Simulation summary

## monoclinic Ba₅(AsO₄)₃S (space group P2₁/m)
hybrid DFT (HSE06) results
calculated E_g^dir: 1.45 eV

## triclinic CdCr₂(P₂O₇)₂ (space group P1̄)
hybrid DFT (HSE06) results
max. abs. magnetic moment per Cr atom (within atomic spheres): 2.42 μ_B

## triclinic Co₂Mn₃Fe(PO₄)₆ (space group P1)
r²SCAN+U results
incompressibility: 148 GPa

## tetragonal Ca₂Ni₄RhGe₃ (space group P4̄m2)
DFT (r2SCAN) results
average QTAIM charge of Ca: 1.40 e
average QTAIM charge of Ni: -0.34 e
average QTAIM charge of Rh: -0.57 e
average QTAIM charge of Ge: -0.30 e

## rhombohedral CeHBr₂ (space group R3m)
r²SCAN+rVV10 shifted to the HSE06 gap results
index of refraction at 589 nm for light polarized perpendicular to the c-axis: 1.92
c-axis refractive index at 589 nm: 1.86

## Mg2Ag5Au5 (space group C2/m)
DFT (r2SCAN) results
absorptive part ε_2 of the interband dielectric function averaged from 800 to 2500 nm: 39

## RbLaCdSe3 (space group Cmcm)
r²SCAN+rVV10 shifted to the HSE06 gap results
n (E ∥ a, λ = 589 nm): 2.49
index of refraction along b at a wavelength of 589 nm: 2.36
c-axis refractive index at 589 nm: 2.48

## orthorhombic Hf₃Ru₄Sn (space group Pmmm)
DFT (r2SCAN) results
interband part of Im ε(ω) at a photon energy of 3 eV: 18
interband part of Im ε(ω) at a photon energy of 5 eV: 14

## rhombohedral CaCu₂Al (space group R3̄m)
DFT (r2SCAN) results
C11: 167 GPa
C12: 51.2 GPa
C13: 18.0 GPa
C33: 90.3 GPa
C44: 16.8 GPa
C14: -0.2 GPa

## tetragonal La₅NSe₄ (space group I4/mmm)
r²SCAN+rVV10 results
daylight transmission at 10 nm thickness: 81 %
bandwidth of hyperbolic dispersion: 0.00 eV
absorptive part ε_2 of the interband dielectric function averaged from 800 to 2500 nm: 11

## orthorhombic Ba₁₁Sb₁₀ (space group Immm)
r²SCAN+rVV10 results
average QTAIM atomic volume of Ba: 30.7 Å3
average QTAIM atomic volume of Sb: 48.7 Å3

## tetragonal Y₅Ru₂Ga (space group I4/mcm)
DFT (r2SCAN) results
unsigned quadrupole coupling constant (QCC) of Ga: 0.384 MHz
highest pure quadrupole resonance frequency of gallium: 0.192 MHz